First-principles data

With GGA-PBEsol, we obtain for MgZnSe2(110) surface (space group I-42d) (8.2-Å-thick slab) a surface formation energy of 0.45 J/m^2.

With r²SCAN-L, we obtain for a (100) film of HgZnS2 (about 10 Å thick (on the ordered crystal's own axes), with Te for the outermost S) an ionization energy of 5.44 eV.

With GAM, we obtain for Ni2AgAl3 (space group P3m1) a density of states within about 0.2 eV of the Fermi energy of 0.444 states/eV per atom.

With r²SCAN, we obtain for a neutral N interstitial in InAl5N3P3 (space group P3m1) (48-atom cell) a density of states within about 0.4 eV of the Fermi energy of 0.123 states/eV per atom.

With HSE, we obtain for a substitutional selenium impurity at the indium site (SeIn) in indium(III) antimonide (InSb) (space group P3m1) (1/18 substitution) (remark: doubtful: it includes the strain energy of another functional's geometry) an energy of substitution of 2.21 eV.

With MS-PBEl, we obtain for a neutral calcium-on-strontium antisite (CaSr) in Sr2CaMoN4 (space group Pmn2_1) (simulation box of 32 atoms) a calculated largest Eg near the Fermi energy of 2.535 eV and a calculated occupied-unoccupied gap of 2.535 eV.

Calculations on TaSnS3Se (space group P3m1) with DFT-LDA (remark: doubtful) yield a density of states within about 0.4 eV of the Fermi energy of 0.303 states/eV per atom.

With r²SCAN+SOC, we obtain for the (11-20) surface of Sc2Au4ZnGa (space group R-3m) (11.5 Å film) (remark: doubtful: it includes the strain energy of another functional's geometry) a surface formation energy of 1.04 J/m^2.

Calculations on a (100) thin film of EuZnSbF (t ≈ 8 Å, outermost Sb atoms replaced with As) with HSE yield a largest atomic spin magnetic moment of 6.845 μB.

Calculations on a substitutional aluminum impurity at the gallium site (AlGa) (site 2 of 6) in Ga6As5Sb (space group Pm) (1/24 substitution) with r²SCAN yield an energy of substitution of -0.33 eV.

Calculations on AgInBi (space group Immm) with HSE yield a density of states within about 0.2 eV of the Fermi energy of 0.370 states/eV per atom.

With r²SCAN, we obtain for ScZrS3 (space group P-6c2) an average volume per atom of 21.9 A^3/atom.